Calculations on SSiTe [P21/c] with AMSET without the carriers' screening of phonons (r2SCAN's bands fitted to HSE06's, with spin-orbit coupling) yield a S (AMSET, ne = 10¹⁹ cm⁻³, T = 600 K) of -465 μV K⁻¹ and a 1/τ_POP (electrons, pure crystal, 600 K) of 81.9 per ps.
Calculations on As2OSe2 [P-1] with AMSET without the carriers' screening of phonons (r2SCAN's bands fitted to HSE06's, with spin-orbit coupling) yield a S (AMSET, ne = 10¹⁹ cm⁻³, T = 600 K) of -397 μV K⁻¹ and a 1/τ_POP (electrons, pure crystal, 600 K) of 200.7 per ps.
With AMSET without the carriers' screening of phonons (r2SCAN's bands fitted to HSE06's, without spin-orbit coupling), we obtain for BiGa2S4 [P4/nnc] (temperature: 600, bands: hse06, carriers: electrons, doping: 19) a S (AMSET, ne = 10¹⁹ cm⁻³, T = 600 K) of -582 μV K⁻¹, an n-type PF_max at 600 K calculated with AMSET of 4.6 μW/(cm K²), a maximum n-type power factor along the best axis at 600 K (AMSET) of 6.8 μW/(cm K²), an AMSET n-type PF_best/PF_worst at 600 K and the optimal doping for the best axis of 1.9 and a zT_max (n-type, 600 K, assumed κ_lat) of 0.25.
Calculations on GaAlTe3 [Cc] with AMSET without the carriers' screening of phonons (r2SCAN's bands fitted to HSE06's, with spin-orbit coupling) yield a S (AMSET, ne = 10¹⁹ cm⁻³, T = 600 K) of -271 μV K⁻¹, a 1/τ_POP (electrons, pure crystal, 600 K) of 62.6 per ps, a POP share of the total electron scattering rate at 600 K (pure crystal) of 90 % and an electrical conductivity at an electron concentration of 10¹⁹ cm⁻³ and 600 K (AMSET) of 109 S/cm.
Calculations on SSc2Se2 [Fddd] (temperature: 600, bands: hse06, carriers: electrons, doping: 19) with AMSET without the carriers' screening of phonons (r2SCAN's bands fitted to HSE06's, with spin-orbit coupling) yield a S (AMSET, ne = 10¹⁹ cm⁻³, T = 600 K) of -379 μV K⁻¹, an n-type PF_max at 600 K calculated with AMSET of 11.6 μW/(cm K²), a maximum n-type power factor along the best axis at 600 K (AMSET) of 14.1 μW/(cm K²), an AMSET n-type PF_best/PF_worst at 600 K and the optimal doping for the best axis of 1.6 and a zT_max (n-type, 600 K, assumed κ_lat) of 0.47.
Calculations on ordered GaSb0.125As0.875 [F-43m] with AMSET without the carriers' screening of phonons (r2SCAN's bands fitted to HSE06's, with spin-orbit coupling) yield a S (AMSET, ne = 10¹⁹ cm⁻³, T = 600 K) of -101 μV K⁻¹, a 1/τ_POP (electrons, pure crystal, 600 K) of 9.9 per ps, a POP share of the total electron scattering rate at 600 K (pure crystal) of 90 % and an electrical conductivity at an electron concentration of 10¹⁹ cm⁻³ and 600 K (AMSET) of 1323 S/cm.
Calculations on ordered Mg0.8Zn0.2Se [I-4] (temperature: 600, bands: hse06, carriers: electrons, doping: 19) with AMSET without the carriers' screening of phonons (r2SCAN's bands fitted to HSE06's, with spin-orbit coupling) yield a S (AMSET, ne = 10¹⁹ cm⁻³, T = 600 K) of -190 μV K⁻¹, an n-type PF_max at 600 K calculated with AMSET of 3.2 μW/(cm K²), a maximum n-type power factor along the best axis at 600 K (AMSET) of 3.2 μW/(cm K²), an AMSET n-type PF_best/PF_worst at 600 K and the optimal doping for the best axis of 1.0 and a zT_max (n-type, 600 K, assumed κ_lat) of 0.17.
Calculations on Ga4Sb2SeSn [I-42m] (temperature: 600, carriers: electrons, doping: 19) with AMSET, without screening, in r2SCAN with spin-orbit coupling yield a S (AMSET, ne = 10¹⁹ cm⁻³, T = 600 K) of -186 μV K⁻¹.
Calculations on Ag2MgSiTe4 [I-4] (temperature: 600, bands: hse06, carriers: electrons, doping: 19) with AMSET without the carriers' screening of phonons (r2SCAN's bands fitted to HSE06's, with spin-orbit coupling) yield a S (AMSET, ne = 10¹⁹ cm⁻³, T = 600 K) of -281 μV K⁻¹, a maximum n-type power factor along the best axis at 600 K (AMSET) of 11.4 μW/(cm K²) and an AMSET n-type PF_best/PF_worst at 600 K and the optimal doping for the best axis of 2.1.
With AMSET without the carriers' screening of phonons (r2SCAN's bands fitted to HSE06's, with spin-orbit coupling), we obtain for ordered MgSe0.5S0.5 [R-3m] (temperature: 600, bands: hse06, carriers: electrons, doping: 19) a S (AMSET, ne = 10¹⁹ cm⁻³, T = 600 K) of -317 μV K⁻¹, an n-type PF_max at 600 K calculated with AMSET of 7.5 μW/(cm K²), a maximum n-type power factor along the best axis at 600 K (AMSET) of 7.5 μW/(cm K²), an AMSET n-type PF_best/PF_worst at 600 K and the optimal doping for the best axis of 1.0 and a zT_max (n-type, 600 K, assumed κ_lat) of 0.32.
With AMSET without the carriers' screening of phonons (r2SCAN's bands fitted to HSE06's, with spin-orbit coupling), we obtain for Zn2Si2SbAs3 [C2] a S (AMSET, ne = 10¹⁹ cm⁻³, T = 600 K) of -272 μV K⁻¹, a 1/τ_POP (electrons, pure crystal, 600 K) of 15.0 per ps, a POP share of the total electron scattering rate at 600 K (pure crystal) of 91 % and an electrical conductivity at an electron concentration of 10¹⁹ cm⁻³ and 600 K (AMSET) of 315 S/cm.
With AMSET without the carriers' screening of phonons (r2SCAN's bands fitted to HSE06's, with spin-orbit coupling), we obtain for HgRb2SnTe4 [I-42m] (temperature: 600, bands: hse06, carriers: electrons, doping: 19) a S (AMSET, ne = 10¹⁹ cm⁻³, T = 600 K) of -248 μV K⁻¹, an n-type PF_max at 600 K calculated with AMSET of 3.2 μW/(cm K²), a maximum n-type power factor along the best axis at 600 K (AMSET) of 3.3 μW/(cm K²), an AMSET n-type PF_best/PF_worst at 600 K and the optimal doping for the best axis of 1.0 and a zT_max (n-type, 600 K, assumed κ_lat) of 0.17.
Calculations on ordered AlSb0.5P0.5 [I-42d] with AMSET without the carriers' screening of phonons (r2SCAN's bands fitted to HSE06's, with spin-orbit coupling) yield a S (AMSET, ne = 10¹⁹ cm⁻³, T = 600 K) of -353 μV K⁻¹, a 1/τ_POP (electrons, pure crystal, 600 K) of 30.9 per ps and an AMSET n-type PF_best/PF_worst at 600 K and the optimal doping for the best axis of 1.6.
With AMSET without the carriers' screening of phonons (r2SCAN's bands fitted to HSE06's, with spin-orbit coupling), we obtain for AlIn2Sb3 [I-4m2] a S (AMSET, ne = 10¹⁹ cm⁻³, T = 600 K) of -116 μV K⁻¹, a 1/τ_POP (electrons, pure crystal, 600 K) of 9.8 per ps and a POP share of the total electron scattering rate at 600 K (pure crystal) of 89 %.
Calculations on rucklidgeite (PbBi2Te4) [R-3m] with AMSET without the carriers' screening of phonons (r2SCAN's bands fitted to HSE06's, with spin-orbit coupling) yield a S (AMSET, ne = 10¹⁹ cm⁻³, T = 600 K) of -191 μV K⁻¹, a 1/τ_POP (electrons, pure crystal, 600 K) of 71.5 per ps, a POP share of the total electron scattering rate at 600 K (pure crystal) of 90 % and an electrical conductivity at an electron concentration of 10¹⁹ cm⁻³ and 600 K (AMSET) of 217 S/cm.